Simulation summary

| formula | case | functional | remark | result |
|---|---|---|---|---|
| SiH3SiH2 adsorbed on Ru/Si-terminated CsCl-type RuSi(110) precovered with 3.1 PF3 per nm² | 0.97 nm² cell | optB88-vdW//rev-vdW-DF2 | the same calculation in rev-vdW-DF2 missed its lab check on clean surfaces; an adsorbate has partly split | formation energy referenced to gas-phase SiH₄ and H₂ -1.78 eV |
| H interstitial close to the Si(110)/SiO₂ interface | 4.4 Å into the amorphous SiO2 from interface 1, bonded to 1 O at charge +1, bonded to 1 Si at charge -1, Fermi level at the VBM of Si, against H2 molecules | HISS | one site in one model; its depth differs with its charge; not checked against measurements | formation energy (q = +1) 0.55 eV |
| Cl occupying the oxygen site in amorphous 1:1:2 In-Ga-Zn oxide | at an O site originally bonded to Ga at 1.88 Å, Zn at 2.02 Å, Zn at 2.07 Å, Zn at 2.08 Å, Fermi level at the conduction band minimum, against ½Cl2 and ½O2 | DD-PBE0 | a learned potential made the glass; not checked against measurements; one site in one model; may include the glass's own relaxation | defect formation energy, q = +1 1.93 eV |